We ran BEEF-vdW on Al₄Co₆MoTi (I4/mmm) (remark: doubtful: it includes the strain energy of another functional's geometry) and found that its energy relative to the composition-weighted average of MoCo₃Al₂ and TiCo₃Al₂ in their P4/mmm forms is 31.77 meV per atom.